DFT results

At the rev-vdW-DF2 level, an ordered monolayer of the thiol C12H26S (R-SH → RS* + ½ H2, R = dodecyl) on bare Al(111) surface (grafting density 4.84 molecules/nm², 1 per simulation cell) (remark: this kind of calculation missed its lab check) shows a z_max(molecules) − z_max(uncoated surface), excluding H atoms of 14.9 angstrom.
At the rev-vdW-DF2 level, an ordered monolayer of the alkyne C12H5F17 (R-C≡CH → RCC* + ½ H2, R = 1H,1H,2H,2H-perfluorodecyl) on bare Cu(100) surface (grafting density 3.16 molecules/nm², 1 per simulation cell) (remark: this kind of calculation missed its lab check) shows a z_max(molecules) − z_max(uncoated surface), excluding H atoms of 12.3 angstrom.